According to DFT (r2SCAN), monoclinic K4InBrCl4 (space group #8) (ε_biax = -1.2% in the (001) plane) has an average volume per atom of 31.9 Å3/atom.
At the rev-vdW-DF2 level, orthorhombic TiSiC2 (space group #25) (lattice fixed to that of PbSiC2) (remark: doubtful) shows an avg. Fermi velocity vF of 2.913 10⁵ m/s.
At the DFT (LDA) level, trigonal W2TaS2Se2Te2 (space group #156) (remark: doubtful: it includes the strain energy of another functional's geometry) shows a formation energy from the elements of -0.58 eV atom⁻¹.
According to DFT-PBEsol, rhombohedral CaZnPH (space group #166) has a calculated bandgap energy of 0.52 eV.